Simulation summary

compound & space group & functional & convex hull distance ΔE_hull [meV atom⁻¹] & cohesive energy [eV per atom] & theoretical density [g/cm^3] & SOC-corrected formation energy [eV per atom] \\
\hline
BaSnCl6 & Cc & r2SCAN+rVV10 & 36 & 3.57 & 3.28 & -1.877 \\